We ran PBEsol0 on Ga2Al4P3Sb3 in P-4m2, no. 115 and found that its calculated maximum gap around the Fermi energy is 1.599 eV and its calculated E_LUMO − E_HOMO is 1.599 eV.
We ran r²SCAN-L on Te_W^{0} in NbWS3Te in Pm, no. 6 (36-atom supercell, referenced to the pure elements) (remark: doubtful: it includes the strain energy of another functional's geometry) and found that its E_f is 4.00 eV.
We ran DFT-LDA on the (110) surface of Co2Pt2NiAl in P4mm (3.8 Å film) (remark: doubtful) and found that its DOS spin polarization near EF is -62.21 %.
We ran HISS on the (11-20) face of NbWSi2C4 in P3m1, no. 156 (7.8-Å-thick slab) (remark: doubtful: it includes the strain energy of another functional's geometry) and found that its E_surf is 1.97 J/m².
When the (11-20) face of BaTiH4 in R-3m, no. 166 (3.4-Å-thick slab) is calculated with HSE12s (remark: doubtful), the E_vac − E_CBM is 1.50 eV.
When the (010) surface of SrLaAgSTe2 in Cmcm (21.6 Å film) is calculated with r²SCAN+D3(BJ)-ATM, the calculated bandgap is 1.49 eV.
When GeSiO4 in P-42_1m, no. 113 is calculated with DFT-LDA, the calculated maximum gap around the Fermi energy is 3.092 eV and the calculated E_LUMO − E_HOMO is 3.092 eV.
When Pb_Se^{0} (site 1 of 3) in Pb4Cd2Se5Te in P-3m1, no. 164 (simulation box of 36 atoms) is calculated with DFT (r2SCAN), the mean outward displacement of first-shell atoms from the defect site is 0.089 angstrom and the maximum displacement of a host atom from its unrelaxed position is 0.198 angstrom.
When a (0001) slab of Sc4Ir2Si (roughly 15 angstroms thick, using the ordered phase's crystallographic axes, outermost scandium atoms replaced by hafnium) is calculated with hybrid DFT (HSE06), the electron work function is 2.82 eV.
We ran MS-B86bl on the (10-10) face of Sr6RhSb2 in P-62m, no. 189 (22.5-Å-thick slab) and found that its density of electronic states g(E) within roughly 0.2 eV on either side of the Fermi level is 0.617 states/eV per atom.
When the (100) surface of CaZn3Ga in I4mm (4.2 Å film) is calculated with hybrid DFT (HSE06), the density of electronic states g(E) within roughly 0.2 eV on either side of the Fermi level is 0.481 states/eV per atom.
When Va_Pd^{0} (4-fold site) in YPd3Al2 in P6_3/mmc, no. 194 (36-atom supercell, referenced to the pure elements) is calculated with r²SCAN+SOC (remark: doubtful: it includes the strain energy of another functional's geometry), the E_f is 2.16 eV.